At the rev-vdW-DF2 level, CH3C(O)O(ads) on Cu(111) shows a shortest O-Cu distance (adsorbate O, surface Cu) of 1.98 angstrom, a max. C-H bond length (adsorbate) of 1.10 angstrom, a C–C bond distance in the adsorbate of 1.51 angstrom and a d(C–O) in the adsorbate of 1.27 angstrom.